compound, case, method, remark, result
Si(110) with a single hydrogen atom chemisorbed on each first-layer silicon atom, "etch step (*Si)(*SiH)SiI2 → the surface without it + SiI2(g) (SiI2 leaving; once the site has reacted with 1 HI), A_cell = 1.25 nm²", RPBE//r²SCAN+rVV10, r2SCAN+rVV10 missed its lab check on barriers, energy barrier 0.72 eV; reverse barrier height measured from the adsorbed product state 1.01 eV
(101) surface of α-cristobalite SiO2 with a single-silanol density of 4.9 nm⁻², "etch step (*O)2SiCl2 + Cl2(g) → (*O)SiCl3 + *OCl (Cl2 breaking the Si-O back bond; once the site has reacted with 1 HCl), A_cell = 1.63 nm²", rev-vdW-DF2//r²SCAN+rVV10, r2SCAN+rVV10 missed its lab check on barriers; a lower path may exist, reaction barrier measured from the adsorbed initial state 2.62 eV; TS energy relative to isolated reactants 2.27 eV; reverse barrier 1.09 eV; overall Ea (max. rise from any state to a later state) 2.62 eV
(-111) surface of β-ZrF4, "ligand transfer F* + Ga(CH3)3 → CH3* + GaF(CH3)2, which hands CH3 to a top Zr atom (originally bonded to 6 F), 1.80 nm² slab cell", ωB97M-V//r²SCAN+rVV10, r2SCAN+rVV10 missed its lab check on barriers; a higher saddle may lie on the way; a lower path may exist, "reaction barrier with respect to the adsorbed reactant 0.44 eV; transition state energy with respect to the separated reactants -0.18 eV; Ea,rev (from the adsorbed products) 0.42 eV"
otherwise clean (110)-oriented GaAs surface, "reaction AsH2C(CH3)3(g) + Cl* → AsHC(CH3)3* + HCl(g) (exchange with a surface group; the molecule's H atom bonds to the surface group's Cl atom, and the rest of the molecule stays on the surface) at a surface Ga atom, with an H-terminated As neighbour, 1.35 nm² supercell", RPBE//r²SCAN+rVV10, not checked against measurements; no saddle was found, activation energy with respect to the adsorbed reactant 1.20 eV